| Crystal | System | Method | Remark | Lower limit of log_10[R_uptake(Cu(111))/R_uptake(Ta2O5)] at 150 °C | Lower limit of log_10[R_uptake(Cu(111))/R_uptake(Ta2O5)] at 250 °C | Lower limit of log_10[R_uptake(Cu(111))/R_uptake(Ta2O5)] at 350 °C | Upper bound of log_10(r_Cu(111)/r_Ta2O5), r = uptake rate, at 150 °C | Upper bound of log_10(r_Cu(111)/r_Ta2O5), r = uptake rate, at 250 °C | Upper bound of log_10(r_Cu(111)/r_Ta2O5), r = uptake rate, at 350 °C |
|---|---|---|---|---|---|---|---|---|---|
| bare Cu(111) as against amorphous Ta2O5 with 4.7 × 10¹⁴ OH/cm² | initial uptake of methoxo(methyl)bis(methylcyclopentadienyl)hafnium with no inhibitor, p_precursor = 10 Pa | transition-state theory on r2SCAN+rVV10 (no better than guessing on published processes) | this method missed its lab check on sticking probabilities; first steps on ideal surfaces, not a film's selectivity; one patch of a glass that a learned potential made; the limits are for a further step that takes 1 s or no time; the slab has a lower form; this approach missed its lab check on selectivity; uptake on Cu(111) may be too high | -5.3 | -5.9 | -6.1 | -0.1 | -0.9 | -1.8 |